Computed values

Zr3InC2 MAX phase by DFT (r2SCAN) => product of resistivity and electron mean free path along the least favourable axis 69.6 ×10⁻¹⁶ Ω m²
Ho2ZrS5 [Pnma, orthorhombic] by DFT (r2SCAN) => hole effective mass along [001] 0.52 m_0, hole eff. mass (b direction) 0.82 m_0, effective mass of holes in the a direction 0.93 m_0
Pt8Ga2Ge [C2/m] by DFT (r2SCAN) => DOS at EF 0.42 per eV per atom
La2Ir3PdGe4 [P-4m2] by DFT (r2SCAN) => N(EF) with SOC 0.61 per eV per atom
RaPuBr6 [R-3, rhombohedral] by r²SCAN+rVV10 => heat of formation -1.88 eV per atom
Ti4W [P2_1/m, monoclinic] by DFT (r2SCAN) => N(EF) with SOC 1.24 per eV per atom, cohesion energy calculated with SO coupling 5.17 eV per atom
C12H8AgN3O5 [P-1, triclinic] by r²SCAN+rVV10 shifted to the HSE06 gap => RI at 589 nm (vibration direction 49° from a) 2.66, RI at 589 nm (vibration direction 42° from a) 1.45, refractive index at 589 nm at 40° to the c axis 2.08
Ir2CrGe [I4/mmm, tetragonal] by DFT (r2SCAN) => largest sphere-integrated spin magnetisation 2.67 μ_B
NdAuSb [P63/mmc] by DFT (r2SCAN) => wavelength of the dip in R(λ) 670 nm, reflectance at the dip 51 %
Ni4Cu2Zn [C2/m] by DFT (r2SCAN) => single-crystal elastic constant C44 112 GPa, single-crystal elastic constant C55 66.0 GPa, single-crystal elastic constant C66 112 GPa, single-crystal elastic constant C15 -36.1 GPa, single-crystal elastic constant C25 -0.7 GPa, single-crystal elastic constant C35 36.2 GPa
MgRuGe4 [I4/mcm] by DFT (r2SCAN) => free-carrier plasma frequency 3.26 eV, root-mean-square Fermi velocity 7.60 ×10⁵ m/s, ρλ 39.8 ×10⁻¹⁶ Ω m², minimum plasma frequency 1.48 eV, Drude plasma energy (maximum over directions) 5.24 eV, ρ0λ along the best axis 17.0 ×10⁻¹⁶ Ω m²
Ca2Cu2Zn15 [R-3m] by DFT (r2SCAN) => free-carrier plasma frequency 4.92 eV, root-mean-square Fermi velocity 6.97 ×10⁵ m/s, ρλ 15.3 ×10⁻¹⁶ Ω m², minimum plasma frequency 4.52 eV, Drude plasma energy (maximum over directions) 5.64 eV, ρ0λ along the best axis 12.2 ×10⁻¹⁶ Ω m²
CaPd9Sn2 [P4/mmm, tetragonal] by DFT (r2SCAN) => single-crystal elastic constant C11 173 GPa, single-crystal elastic constant C12 123 GPa, single-crystal elastic constant C13 125 GPa, single-crystal elastic constant C33 174 GPa, single-crystal elastic constant C44 67.8 GPa, single-crystal elastic constant C66 62.2 GPa
CuAsF6 [Fm-3m, cubic] by DFT (r2SCAN) => CIE L* 63, colour parameter a* -20, colour coordinate b* 7, CIELAB chroma C* 21
Pd4In3Al [P4/mmm, tetragonal] by DFT (r2SCAN) => CIE L* 73, colour parameter a* 4, colour coordinate b* 4, CIELAB chroma C* 6
NiSeO2 [P1, triclinic] by r²SCAN+U => paramagnetic Curie–Weiss temperature -148 K